Computed values

Task: estimate the LAK on r2SCAN geometries result for a Ga atom (neighbours O at 1.85, 1.85 and 1.88 Å; H at 1.64 Å; nearest metal Ga at 3.03 Å; 1.64 Å from the defect) at an O vacancy holding two H (charge +2; as one H on metal and a hydroxyl; the missing O was bonded to 1 In, 1 Ga and 1 Zn; nearest metals Ga at 1.8 Å, In at 2.1 Å, Zn at 2.6 Å, Ga at 3.1 Å and Zn at 3.8 Å) in reduced-density amorphous InGaZnO₄ (ρ = 4.75 g cm⁻³) (remark: such values missed their lab check; a learned potential made the glass).
Answer: ⁷¹Ga NMR quadrupolar coupling parameter C_Q 11.2 MHz and EFG asymmetry parameter η 0.55